First-principles data

formula, system, functional, remark, defect-induced shift of the same atom's O K-edge onset [eV], O K-edge absorption centroid shift relative to the same atom without the defect [eV]
amorphous indium-zinc oxide (1:2 In:Zn), "O atom (neighbours In at 2.05 Å (which has 4 O), In at 2.15 Å (5 O), In at 2.27 Å (5 O); 2.35 Å from the defect) at an O vacancy (charge +2; the missing O was bonded to 2 In and 2 Zn; nearest metals Zn at 2.2 Å, In at 2.5 Å, Zn at 2.6 Å, In at 2.6 Å and Zn at 3.3 Å)", r2SCAN with half a core hole, such values missed their lab check; a learned potential made the glass, -0.13, -0.63
"In-Ga-Zn oxide (amorphous, 2:1:3 metal atomic ratio)", "O atom (neighbours Zn at 1.93 Å (which has 4 O), Zn at 1.96 Å (4 O), Zn at 2.00 Å (4 O), In at 2.29 Å (5 O); 2.48 Å from the defect) at an O vacancy (charge +2; the missing O was bonded to 1 In, 1 Ga and 2 Zn; nearest metals Zn at 2.1 Å, Zn at 2.1 Å, In at 2.4 Å, Ga at 2.6 Å and In at 3.0 Å)", r2SCAN with half a core hole, such values missed their lab check; a learned potential made the glass, 0.02, 0.07
amorphous indium-gallium oxide (1:5 In:Ga), "O atom (neighbours Ga at 1.84 Å (which has 4 O), Ga at 1.93 Å (6 O), Ga at 1.93 Å (5 O); 3.26 Å from the defect) at an O vacancy (charge 0; the missing O was bonded to 1 In and 3 Ga; nearest metals Ga at 1.3 Å, In at 2.2 Å, Ga at 2.4 Å, Ga at 3.0 Å and In at 3.5 Å)", LAK with a full core hole on r2SCAN geometries, such values missed their lab check; a learned potential made the glass, -0.31, 0.45
amorphous indium-zinc oxide (2:1 In:Zn), "O atom (neighbours Zn at 2.06 Å (which has 4 O), In at 2.12 Å (5 O), In at 2.16 Å (5 O), In at 2.52 Å (6 O); 1.9 Å from the defect) at an O vacancy (charge +2; the missing O was bonded to 3 In; nearest metals In at 1.9 Å, In at 2.2 Å, In at 2.5 Å, In at 3.0 Å and In at 3.2 Å)", r2SCAN with half a core hole, such values missed their lab check; a learned potential made the glass, -0.43, -0.13
amorphous gallium-zinc oxide (1:1 Ga:Zn), "O atom (neighbours Ga at 1.85 Å (which has 4 O), Ga at 1.89 Å (4 O), Ga at 1.98 Å (3 O); 3.07 Å from the defect) at an O vacancy (charge 0; the missing O was bonded to 1 Ga and 3 Zn; nearest metals Zn at 1.6 Å, Ga at 1.6 Å, Zn at 1.8 Å, Ga at 3.0 Å and Zn at 3.0 Å)", r2SCAN with half a core hole, such values missed their lab check; a learned potential made the glass, -0.48, -0.08
"In-Ga-Zn oxide (amorphous, 1:4:1 metal atomic ratio)", "O atom (neighbours Ga at 1.84 Å (which has 4 O), Ga at 1.87 Å (4 O), Ga at 1.88 Å (4 O); 2.55 Å from the defect) at an O vacancy (charge 0; the missing O was bonded to 3 Ga; nearest metals Ga at 1.4 Å, Ga at 1.7 Å, Ga at 2.4 Å, Ga at 3.5 Å and In at 3.6 Å)", r2SCAN with half a core hole, such values missed their lab check; a learned potential made the glass, -0.39, -0.40
amorphous gallium-zinc oxide (1:2 Ga:Zn), "O atom (of a hydroxyl; neighbours Zn at 1.97 Å (which has 4 O), Zn at 2.07 Å (4 O), Zn at 2.08 Å (4 O); H at 0.973 Å; 0.97 Å from the defect) at interstitial H (charge +1; as a hydroxyl; nearest metals Zn at 2.5 Å, Zn at 2.5 Å, Zn at 2.5 Å, Zn at 2.8 Å and Zn at 2.8 Å)", r2SCAN with a full core hole, such values missed their lab check; a learned potential made the glass, 2.35, 0.73
amorphous gallium-zinc oxide (5:1 Ga:Zn), "O atom (neighbours Ga at 1.77 Å (which has 4 O), Ga at 1.79 Å (4 O); 2.09 Å from the defect) at an O vacancy (charge +2; the missing O was bonded to 3 Ga; nearest metals Ga at 1.6 Å, Ga at 2.2 Å, Ga at 2.6 Å, Ga at 3.3 Å and Ga at 3.4 Å)", LAK with a full core hole on r2SCAN geometries, such values missed their lab check; a learned potential made the glass; includes a lasting rearrangement of the glass, -1.44, -0.35
low-density amorphous structure of InGaZnO4 at 5.24 grams per cubic centimetre, "O atom (of a hydroxyl; neighbours Ga at 1.96 Å (which has 4 O), Zn at 2.04 Å (5 O), In at 2.52 Å (6 O); H at 0.984 Å; 0.98 Å from the defect) at interstitial H (charge +1; as a hydroxyl; nearest metals Ga at 2.4 Å, Zn at 2.5 Å, In at 2.9 Å, Zn at 2.9 Å and Zn at 3.0 Å)", r2SCAN with a full core hole, such values missed their lab check; a learned potential made the glass; includes a lasting rearrangement of the glass, 1.73, 0.76
amorphous indium-gallium oxide (1:1 In:Ga), "O atom (of a hydroxyl; neighbours In at 2.22 Å (which has 5 O), In at 2.23 Å (5 O), In at 2.23 Å (6 O); H at 1.019 Å; 1.02 Å from the defect) at interstitial H (charge +1; as a hydroxyl; nearest metals Ga at 2.4 Å, In at 2.6 Å, In at 2.6 Å, In at 2.7 Å and In at 2.9 Å)", LAK with a full core hole on r2SCAN geometries, such values missed their lab check; a learned potential made the glass, 2.00, 1.26
"In-Ga-Zn oxide (amorphous, 2:1:1 metal atomic ratio)", "O atom (neighbours Ga at 1.85 Å (which has 4 O), Zn at 1.91 Å (4 O), In at 2.23 Å (5 O), In at 2.24 Å (6 O); 3.13 Å from the defect) at an O vacancy (charge +2; the missing O was bonded to 1 In and 2 Ga; nearest metals Ga at 1.7 Å, Ga at 2.2 Å, In at 2.3 Å, Zn at 3.1 Å and In at 3.3 Å)", r2SCAN with a full core hole, such values missed their lab check; a learned potential made the glass; includes a lasting rearrangement of the glass, 0.41, 0.04
amorphous indium-zinc oxide (5:1 In:Zn), "O atom (neighbours In at 2.09 Å (which has 6 O), In at 2.11 Å (6 O), In at 2.19 Å (5 O); 3.45 Å from the defect) at an O vacancy (charge 0; the missing O was bonded to 4 In; nearest metals In at 2.1 Å, In at 2.2 Å, In at 2.6 Å, In at 2.7 Å and Zn at 3.3 Å)", LAK with a full core hole on r2SCAN geometries, such values missed their lab check; a learned potential made the glass; the structure isn't a minimum in HSE06, -0.29, 0.35
amorphous indium-gallium oxide (2:1 In:Ga), "O atom (neighbours Ga at 1.86 Å (which has 4 O), Ga at 2.08 Å (4 O), In at 2.13 Å (5 O), In at 2.47 Å (6 O); 2.46 Å from the defect) at an O vacancy (charge 0; the missing O was bonded to 1 In and 2 Ga; nearest metals In at 1.8 Å, Ga at 1.8 Å, Ga at 2.7 Å, Ga at 3.0 Å and In at 3.6 Å)", r2SCAN with half a core hole, such values missed their lab check; a learned potential made the glass; the structure isn't a minimum in HSE06; it may ionize in a larger cell, -0.24, -0.31
amorphous In-Ga-Zn oxide (In:Ga:Zn = 2:3:1), "O atom (neighbours Ga at 1.95 Å (which has 5 O), Zn at 1.99 Å (4 O), In at 2.13 Å (6 O); 3.48 Å from the defect) at an O vacancy (charge 0; the missing O was bonded to 1 In and 2 Ga; nearest metals In at 1.4 Å, Ga at 2.0 Å, Ga at 2.5 Å, Zn at 3.5 Å and Ga at 3.5 Å)", r2SCAN with a full core hole, such values missed their lab check; a learned potential made the glass, -0.24, 0.10
amorphous indium-gallium oxide (3:1 In:Ga), "O atom (neighbours In at 2.10 Å (which has 4 O), In at 2.17 Å (4 O), In at 2.18 Å (6 O), In at 2.25 Å (7 O); 2.7 Å from the defect) at an O vacancy (charge 0; the missing O was bonded to 4 In; nearest metals In at 1.7 Å, In at 2.2 Å, In at 2.4 Å, In at 2.8 Å and In at 3.3 Å)", LAK with a full core hole on r2SCAN geometries, such values missed their lab check; a learned potential made the glass; it may ionize in a larger cell, -0.73, -0.12
amorphous In-Ga-Zn oxide (In:Ga:Zn = 1:1:2), "O atom (neighbours Ga at 1.86 Å (which has 4 O), Zn at 2.07 Å (4 O), Zn at 2.19 Å (4 O), In at 2.20 Å (5 O); 2.89 Å from the defect) at an O vacancy (charge 0; the missing O was bonded to 1 In, 1 Ga and 2 Zn; nearest metals Zn at 1.8 Å, In at 1.9 Å, Zn at 1.9 Å, Ga at 2.5 Å and Zn at 3.4 Å)", LAK with a full core hole on r2SCAN geometries, such values missed their lab check; a learned potential made the glass, 0.04, -0.27
amorphous gallium-zinc oxide (1:5 Ga:Zn), "O atom (of a hydroxyl; neighbours Zn at 1.92 Å (which has 4 O), Zn at 2.07 Å (4 O), Zn at 2.09 Å (4 O); H at 0.997 Å; 1.0 Å from the defect) at interstitial H (charge +1; as a hydroxyl; nearest metals Zn at 2.3 Å, Zn at 2.4 Å, Zn at 2.5 Å, Zn at 2.7 Å and Zn at 3.0 Å)", r2SCAN with a full core hole, such values missed their lab check; a learned potential made the glass, 1.93, 1.22
amorphous gallium-zinc oxide (2:1 Ga:Zn), "O atom (neighbours Ga at 1.82 Å (which has 4 O), Ga at 1.94 Å (4 O), Ga at 1.95 Å (4 O); 1.69 Å from the defect) at an O vacancy (charge +2; the missing O was bonded to 2 Ga and 1 Zn; nearest metals Ga at 1.9 Å, Ga at 2.1 Å, Zn at 2.5 Å, Ga at 3.4 Å and Ga at 3.5 Å)", r2SCAN with half a core hole, such values missed their lab check; a learned potential made the glass, 0.71, -0.69